Computed values

- neutral Cl atom interacting with a neutral Os atom in vacuum, for the lowest-energy unrestricted determinant found: scalar-relativistic r2SCAN total spin squared ⟨S²⟩ at an interatomic distance of 0.7 Å 0.75, total spin squared ⟨S²⟩ at an interatomic distance of 0.8 Å 0.75, total spin squared ⟨S²⟩ at an interatomic distance of 0.9 Å 3.76, total spin squared ⟨S²⟩ at an interatomic distance of 1 Å 3.76, total spin squared ⟨S²⟩ at an interatomic distance of 1.1 Å 0.76, total spin squared ⟨S²⟩ at an interatomic distance of 1.2 Å 0.76
- gaseous BFCl2, name: dichlorofluoroborane: r2SCAN-D4//ωB97X-D3(BJ) (remark: not checked against measurements) adiabatic EA 0.34 eV, negative-ion vertical detachment energy 1.83 eV
- intermetallic SrZn5 (P6/mmm), r2SCAN lattice parameters and atomic positions: HSE06 average carrier speed at the Fermi level 10.1 ×10⁵ m/s
- reaction Ti(N(CH3)2)2(Cp)* → Ti(N(CH3)2)2* + (Cp)* on N/Ti-terminated TiN(100): RPBE//rev-vdW-DF2 (remark: DFT didn't follow the whole path) forward barrier Ea,fwd, referenced to the adsorbed reactant 1.14 eV
- bare θ-TaN(0001), ending in Ta, etch step HBr(g) → Br (on 3 Ta) + H (on 3 Ta) (HBr breaking its H-Br bond), 0.89 nm² cell: r2SCAN+rVV10 (remark: not checked against measurements; no saddle was found; the surface is metastable, as it has a lower form) forward activation energy, relative to the initial state (IS) 0.00 eV
- gaseous Mo(C6H6), name: (benzene)molybdenum: ωB97M-V//ωB97X-D3(BJ) Mo 4d contribution to the orbital from which the electron is removed in vertical ionisation 92 %, RMS radius of the orbital vacated by vertical ionization 1.4 Å
- anatase titanium(IV) oxide (I41/amd), substitutional Mg impurity at the Ti site (MgTi), in the q = -2 charge state: r²SCAN (remark: such values missed their lab check) initial-state O 1s core-level binding-energy shift relative to the perfect crystal, averaged over 4 atoms 2.0 Å from the defect center -0.50 eV, initial-state O 1s core-level binding-energy shift relative to the perfect crystal, averaged over 2 atoms 2.1 Å from the defect center -0.53 eV, initial-state O 1s BE shift vs. pristine bulk (one atom, 3.9 Å from defect center) -0.13 eV
- non-crystalline In–Ga–Zn oxide with [In]:[Ga]:[Zn] = 5:1:6, Zn atom (bonded to 4 O at 1.91 to 2.02 Å), sample 2, generated by quenching, no defect introduced: r²SCAN (remark: such values missed their lab check; a learned potential made the glass) zinc-67 quadrupolar coupling C_Q 23.1 MHz, ηQ 0.52
- single adsorbed copper atom on (110)-oriented molybdenum strained 3% in biaxial tension: RPBE (remark: the same calculation in r2SCAN+rVV10 missed its lab check on metal adatoms) adsorption energy relative to the free atom (negative = bound) -2.951 eV
- the gas-phase dissociative electron attachment e⁻ + NiF(OH) → NiF⁻ + OH: ωB97M-V//ωB97X-D3(BJ) (remark: not checked against measurements; a ground state's spin is unsure; an electronic state is unsure) 0 K thermochemical limit for the reaction 2.61 eV
- reaction Ti(C2H5)CpCl2* + H* → TiCpCl2* + C2H6* on Al-terminated γ-TiAl(110): rev-vdW-DF2 (remark: the barrier may be far too high, as the path may not begin at the reactant's lowest pose) d(Ti–C) at the transition state for the bond being cleaved 2.40 Å, forming C-H bond distance at the TS 1.67 Å, magnitude of the imaginary frequency at the transition state in the rigid-slab approximation 651 cm⁻¹, net atomic Bader charges summed over the adsorbate in the transition state -1.26 e, zero-point vibrational energy correction to the forward reaction barrier 0.06 eV
- extra Tl atom in organosilicate glass (SiCOH) whose bridges are one-quarter CH2, averaged over the lowest-energy site in each cell: r²SCAN (remark: not checked against measurements; the glass is a bond-switching model; a charge between them is left out, as it didn't stay on the guest; inside a band) (+3/+1) CTL above the VBM -0.12 eV